Simulation summary

1. V2AlC (P63/mmc, hexagonal), tin diffusion via vacancies, substitutional on the Al site, paired with V_Al: DFT-r2SCAN Sn magnetic moment in the lowest-energy configuration 0 μ_B, ΔV_rel (ground state) 3.9 Å³, closest Sn-V contact in the lowest-energy structure 2.69 Å, closest Sn-Al contact in the lowest-energy structure 2.86 Å
2. TaB2 (P6/mmm, hexagonal), interstitial tin diffusion: DFT-r2SCAN Sn magnetic moment in the lowest-energy configuration 0 μ_B, ΔV_rel (ground state) 32.8 Å³, closest Sn-B contact in the lowest-energy structure 2.11 Å, closest Sn-Ta contact in the lowest-energy structure 2.66 Å